Calculated properties

Calculations on ordered Ba0.5Sr0.25Ca0.25TiO3 (I4/mmm) with LDA (remark: doubtful: the cell and its end members may not have kept one structure) yield an energy of mixing ΔE_mix (reference states: BaSrTi2O6 and BaCaTi2O6, both in space group P4/mmm) of 0.928 meV per atom.